First-principles data

hydroxylated monoclinic HfO2(-111) slab with a terminal OH density of 2.3 nm⁻² and a bridging OH density of 2.3 nm⁻², reaction Ru(dmbd)(CO)3 → RuC9H10O3* (in which the surface's O-H bond parts; Ru(dmbd)(CO)3 = tricarbonyl(2,3-dimethylbutadiene)ruthenium), surface cell area 1.31 nm², p = 10 Pa; transition-state theory on rev-vdW-DF2//r²SCAN+rVV10 (remark: this method missed its lab check on sticking probabilities; the product can fall back, so it assumes a further step that takes 1 s); log10 of the net rate per site in s⁻¹ at 150 °C, ignoring competing reactions -9.7; log10 of the net rate per site in s⁻¹ at 250 °C, ignoring competing reactions -11.0; log10 of the net rate per site in s⁻¹ at 350 °C, ignoring competing reactions -11.8; log10 of the net rate per site in s⁻¹ at 450 °C, ignoring competing reactions -12.4
a-SiO2 with an OH site density of 4.1 sites/nm², reaction O-H* + Ir(MeCp)(chd) → O-Ir(chd)* + MeCpH (Ir(MeCp)(chd) = (1,3-cyclohexadiene)(methylcyclopentadienyl)iridium) at a full inhibitor layer of (dimethylamino)trimethylsilane (bound by SiMe3(NMe2) + H* → SiC3H9* + C2H7N; 2.8 per nm²), less one molecule per cell,, surface cell area 1.45 nm², p = 10 Pa; transition-state theory on r²SCAN+rVV10 (remark: not checked against measurements; one patch of a glass that a learned potential made; the slab has a lower form; with estimated vibrations); log10 of the net rate per site in s⁻¹ at 150 °C, ignoring competing reactions -15.5; log10 of the net rate per site in s⁻¹ at 250 °C, ignoring competing reactions -12.7; log10 of the net rate per site in s⁻¹ at 350 °C, ignoring competing reactions -10.8